* ferroelectric Pca2_1 Hf0.5Zr0.5O2(001) film sandwiched between W(110) electrodes under short-circuit conditions, 8 cation monolayers of ordered alloy strained -1% biaxially, misfit taken up by straining the bcc W, atomically abrupt interfaces, no domain walls, polarization referred to the cubic fluorite structure: LDA on r2SCAN+rVV10 geometries (remark: not checked against measurements) out-of-plane electric field in the film (negative if it opposes the polarization) 1.0 MV/cm
* a shorted capacitor of tetragonal (P42/nmc) Hf0.5Zr0.5O2 (100) between Ti-ended TiN(111) electrodes, 8 cation planes thick, ordered alloy, clamped to the polar phase's lattice, pseudocubic indices, fourfold axis in the plane along the polar phase's long axis, rock-salt TiN strained to fit the film, abrupt single-domain model: RPBE on r2SCAN+rVV10 geometries (remark: not checked against measurements) out-of-plane electric field in the film (magnitude) 0.0 MV/cm
* a shorted capacitor of wurtzite Al0.67Sc0.33N (0001) between Al(111) electrodes, 8 cation planes thick, ordered alloy with zigzag chains of the rarer cation, fcc Al strained to fit the film, abrupt single-domain model, with 1/3 N removed and 1/3 O added for each outermost cation at its top interface, polarized toward the top interface: RPBE on r2SCAN+rVV10 geometries (remark: not checked against measurements; an electrode reconstructed) out-of-plane electric field in the film (negative if it opposes the polarization) -2.6 MV/cm
* ferroelectric Pca2_1 Hf0.5Zr0.5O2(111) film sandwiched between Ru(0001) electrodes under short-circuit conditions, 6 cation planes thick, ordered alloy, hcp Ru strained to fit the film, abrupt single-domain model, polarization counted from cubic fluorite, with 1/2 O removed and 1/2 N added for each outermost cation at its top interface, polarized toward the top interface: PBEsol on r2SCAN+rVV10 geometries (remark: not checked against measurements) out-of-plane electric field in the film (negative if it opposes the polarization) -0.8 MV/cm
* ferroelectric Pca2_1 Hf0.5Zr0.5O2(001) film sandwiched between Mo(110) electrodes under short-circuit conditions, 8 cation planes thick, ordered alloy, bcc Mo strained to fit the film, abrupt single-domain model, polarization counted from cubic fluorite, with Ta in place of all the outermost cations and 1/2 O added for each outermost cation at its top interface, polarized away from the top interface: TASK on r2SCAN+rVV10 geometries (remark: not checked against measurements) out-of-plane electric field in the film (negative if it opposes the polarization) -3.4 MV/cm
* TiC/AlN/TiC stack in short circuit ((0001)-oriented wurtzite film, Ti-terminated (111) electrodes), film: 8 cation layers, single domain, electrodes: cubic (B1) TiC strained to film, interfaces: abrupt: TASK on r2SCAN+rVV10 geometries (remark: not checked against measurements) out-of-plane electric field in the film (negative if it opposes the polarization) 5.6 MV/cm
* parallel-plate capacitor of wurtzite-type Al0.67Sc0.33N(0001) with both Pt(111) plates grounded, 8 cation planes thick, ordered alloy with zigzag chains of the rarer cation, fcc Pt strained to fit the film, abrupt single-domain model, with 1/3 H added for each outermost cation at its top interface, polarized toward the top interface: RPBE on r2SCAN+rVV10 geometries (remark: not checked against measurements) out-of-plane electric field in the film (negative if it opposes the polarization) 1.4 MV/cm
* tetragonal (P4mm) PbTiO3(001) sandwiched between SrO-terminated SrRuO3(001) electrodes under short-circuit conditions, 9 cation planes thick, ending in TiO2, cubic perovskite SrRuO3 strained to fit the film, abrupt single-domain model, polarity named as it started: RPBE on r2SCAN+rVV10 geometries (remark: not checked against measurements; the film is so thin that its interfaces distort its middle; the film lost most of its polarization as it relaxed; sensitive to spin) out-of-plane electric field in the film (negative if it opposes the polarization) -0.2 MV/cm